Simulation summary

* elementary step CH2C(CH)O* + * → CH2CCH* + O* on NiSi2(111) with Si termination: harmonic transition-state theory on r2SCAN+rVV10//rev-vdW-DF2 (remark: the same calculation in rev-vdW-DF2 missed its lab check on barriers) log10 of the forward rate constant in s⁻¹ (200 °C) 1.1, log10 of the forward rate constant in s⁻¹ (300 °C) 3.3, log10 of the forward rate constant in s⁻¹ (400 °C) 4.9, log10 of the backward rate constant in s⁻¹ (300 °C, per site at unit coverages) 6.7
* Al-substituted (Rh site) asymmetric 52.2° Σ75 (3 -4 0)/(2 -11 10) boundary in RhAl (CsCl type), most stable configuration found, antisite areal density 3.01 nm⁻²: DFT (r2SCAN) (remark: not checked against measurements) segregation energy from a substitutional site in bulk RhAl (negative if bound) (mean per antisite atom) -2.34 eV
* amorphous indium zinc oxide (1:1 In:Zn) with one O replaced by N, Fermi level at the conduction-band minimum, relative to ½N2 and ½O2: hybrid DFT (HSE06) (remark: a learned potential made the glass; not checked against measurements, and a related check on crystals missed) standard deviation over sites of the formation energy (charge +1) 0.42 eV, standard deviation over sites of the formation energy (charge -1) 0.17 eV
* amorphous InGaZnO4 (cooled at 270 K/ps), O atom (bonded to 2 In, 1 Ga and 1 Zn; 2.69 Å from the defect) at an O vacancy holding one H (charge +1; as H on metal; the missing O was bonded to 2 In and 1 Ga; nearest metals Ga at 1.5 Å, In at 2.2 Å, In at 2.7 Å, Ga at 3.5 Å and Ga at 3.6 Å): DFT (r2SCAN) (remark: such values missed their lab check; a learned potential made the glass) quadrupole coupling C_Q of ¹⁷O 4.27 MHz, field-gradient asymmetry η 0.53
* AlMeCl2 adsorbed on bare Cu(111), adsorbed without dissociation, 1.14/nm²: vdW-DF2 shortest bond from adsorbate Al to surface Cu 2.66 Å
* W(110) (clean surface), reaction Mo(cht)(CO)3 → Mo(cht)(CO)2* + CO* (Mo(cht)(CO)3 = tricarbonyl(cycloheptatriene)molybdenum) at a full inhibitor layer of bis(dimethylamino)dimethylsilane (bound by SiMe2(NMe2)2 → SiC4H12N* + C2H6N*; 1.3 per nm²), lateral cell area 1.48 nm², under 10 Pa of gas: transition-state theory on r2SCAN+rVV10 (remark: not checked against measurements; a spectator ligand has slipped on or left its metal; from a constrained structure, not a true saddle; the inhibitors move aside, over an unknown barrier; the rate leaves out the wait in a deeper state, so may be far too fast; the top may be a constrained point on the way into the layer; with estimated vibrations) log10 of the net rate per site in s⁻¹, ignoring competing reactions (150 °C) -12.2, log10 of the net rate per site in s⁻¹, ignoring competing reactions (250 °C) -10.8, log10 of the net rate per site in s⁻¹, ignoring competing reactions (350 °C) -9.8
* amorphous SiO2 with a surface OH density of 4.1 nm⁻², reaction O-H* + SiH2Me2 → O-SiHMe2* + H2 (first ligand exchange), 1.45 nm² supercell: r2SCAN+rVV10 (remark: one patch of a glass that a learned potential made) theoretical gap of the thin slab with its surface states (before the step) 6.20 eV, theoretical gap of the thin slab with its surface states (at the transition state) 4.47 eV, theoretical gap of the thin slab with its surface states (after the step, with any gaseous product gone) 5.88 eV
* the aqueous cleavage of the Si-O bond of SiH3-OSiH3 (a cluster model of hydrogen silsesquioxane) by water (helped by H3PO4), 3 further explicit waters, etchant at 1 mol/L, direct path with no adduct: B3LYP-D4/C-PCM (remark: this method missed its lab check) Gibbs energy rise at 25 °C (between the two points that set ωB97M-V's barrier) 76.7 kJ/mol
* La-doped rocksalt AlN with 4.17% of the cation sites substituted, σ = 0, single SQS configuration, Al46La2N48: DFT (r2SCAN) (remark: the same calculation in HSE06 missed its lab check) theoretical band gap (counting any defect levels) 4.6 eV
* the product complex of the gas-phase abstraction NbF5 + CH3 → NbF4 + CH3F, doublet: r2SCAN-D4//ωB97X-D3(BJ) (remark: not checked against measurements) enthalpy at 298 K relative to the separated reactants 56.5 kJ/mol
* amorphous indium gallium zinc oxide with an atomic ratio of In:Ga:Zn = 1:2:1, O atom (bonded to 3 Ga; 1.70 Å from the defect) at interstitial H (charge -1; as a hydroxyl; nearest metals Ga at 2.5 Å, Ga at 2.6 Å, Ga at 2.6 Å, Ga at 2.6 Å and In at 2.6 Å): HSE06 on r2SCAN geometries (remark: such values missed their lab check; a learned potential made the glass; metals trap two of the electrons, and in HSE06 such forms are almost never as stable as charge +1) quadrupole coupling C_Q of ¹⁷O -4.24 MHz
* a free-standing (001) film of 8 cation layers cut from monoclinic (P21/c) HfO2, with 2 × (O replaced by 2 F) on each face per 26 Å² cell: r2SCAN on r2SCAN+rVV10 geometries (remark: not checked against measurements) surface energy (mean of both faces, relative to the crystal and free HF and H2O at 0 K) -1.1 J/m2, energy relative to the bulk monoclinic (P21/c) phase and free HF and H2O at 0 K -224.8 meV per cation, energy change from the bare film (per O replaced by 2 F, taking up HF and giving off H2O, negative if favorable) -2.358 eV, magnitude of the difference between its faces' vacuum levels 0.00 eV
* amorphous In-Ga-Zn oxide (In:Ga:Zn = 2:3:1), O atom (neighbours Ga at 1.83 Å (which has 4 O), Ga at 1.84 Å (4 O), Zn at 2.06 Å (4 O)), defect-free, quenched sample 1: HSE06 ΔSCF on r2SCAN geometries (remark: not checked against measurements; a learned potential made the glass) core-level O 1s binding-energy shift (relative to its element's mean in the defect-free film) 0.35 eV
* elementary reaction chain-C6* → CCCC* + C2* on Al3Sc(111) (Al/Sc termination), chain-C6: a chain of bare carbon atoms: rev-vdW-DF2 (remark: this method missed its lab check) activation barrier from the adsorbed reactant 1.27 eV
* wurtzite AlN (space group P63mc), C on N's site next to Ge on Al's site, in its lowest form at each charge: DFT (r2SCAN) (remark: not checked against measurements) relaxation volume (charge +1, Fermi level at the valence band top) 4.4 Å³, relaxation volume (charge +1, Fermi level at the conduction band bottom) 11.1 Å³, slope of the formation energy with tensile biaxial strain in the (001) plane (charge +1, Fermi level at the valence band top) -31 meV/%, slope of the formation energy with tensile strain under uniaxial stress along [100] (charge +1, Fermi level at the valence band top, minimum over orientations) -14 meV/%, slope of the formation energy with tensile strain under uniaxial stress along [100] (charge +1, Fermi level at the valence band top, maximum over orientations) -9 meV/%
* Si, substitutional Al impurity: r2SCAN with HSE06 band edges (remark: may be too deep; only probably shallow; this method missed its lab check) transition level above valence band (0/-1) 0.14 eV, transition level below conduction band (0/-1) 1.00 eV; vs measured: Si (Fd-3m): defect level above the valence band = 67 meV (single crystal, for Al, shallow acceptor), defect level above the valence band = 0.072 eV (for Al, acceptor, shallow)
* amorphous In-Ga-Zn oxide (In:Ga:Zn = 1:1:2), O atom (bonded to 1 In, 1 Ga and 2 Zn; 3.86 Å from the defect) at an O vacancy holding two H (charge +2; as one H on metal and a hydroxyl; the missing O was bonded to 1 In and 3 Zn; nearest metals Zn at 2.0 Å, Zn at 2.0 Å, In at 2.1 Å, Zn at 2.4 Å and Zn at 3.6 Å): DFT (r2SCAN) (remark: not checked against measurements; a learned potential made the glass; without the cell's charged background, about 0.2 eV higher per unit of positive charge; with the core hole its sign may differ) initial-state O 1s binding-energy shift (relative to its element's mean in the defect-free film) -0.03 eV, initial-state O 1s binding-energy shift (relative to the same atom without the defect) 0.09 eV
* Al3Ti (space group I4/mmm, #139), B interstitial, P_B2H6 = P_H2 = 1 bar, solid solution only, compounds not considered: PBEsol on rescaled r2SCAN geometries (remark: not checked against measurements; beyond the dilute limit, so only a formal value) log10 of the solubility in B atoms per host atom (400 °C) -1.2, log10 of the solubility in B atoms per host atom (800 °C) 1.3
* Mg in place of one Pd atom 3.9 Å below the Pd(100) surface: RPBE on rescaled rev-vdW-DF2 geometries (remark: the same calculation in rev-vdW-DF2 missed its lab check on pure metals) substitution energy (Mg taken from solid Mg, Pd returned to solid Pd) -2.12 eV
* HCl adsorbate on Rh(111): r2SCAN+rVV10//rev-vdW-DF2 (remark: the same calculation in rev-vdW-DF2 missed its lab check; the slab's lower magnetic state isn't used) adsorption energy (negative if bound) -0.44 eV
* SiH2I2 adsorbate on Mo(111): rev-vdW-DF2 (remark: some starts fell apart, so it may be short-lived) zero-point energy change on adsorption -0.06 eV, net Bader charge on the adsorbate -0.24 e, work function change on adsorption (one adsorbate per 1.2 nm²) -0.43 eV, highest harmonic wavenumber of the adsorbate 2062 cm-1
* gas-phase dissociative ionization e⁻ + IrCp(NCMe) → Ir(NCMe)⁺ + Cp + 2 e⁻, NCMe: acetonitrile: B2GP-PLYP-D3(BJ)//ωB97X-D3(BJ) (remark: not checked against measurements) thermochemical threshold energy at 0 K 10.61 eV
* the gas-phase dissociation InMe2(CH2SiMe3)⁻ → InMe(CH2SiMe3) + CH3⁻: ωB97M-V//ωB97X-D3(BJ) (remark: not checked against measurements) dissociation energy at 0 K 3.09 eV
* bare Ru(0001) slab, surface Ru atom (bonded to 9 Ru, and to O of the adsorbate; 0.1 Å above the adsorbate-free surface's top heavy atom; one of 5 alike) beside reacted O3 (split into 3 × O (on Ru)), at a coverage of 0.99/nm²: r2SCAN on r2SCAN+rVV10 geometries (remark: other products may be lower) Bader charge of Ru (ground state) 0.23 e, Bader charge of Ru (with the core hole, counting its charge) -0.07 e, range of the initial-state Ru 3d5/2 shifts over the like atoms (highest less lowest) 0.14 eV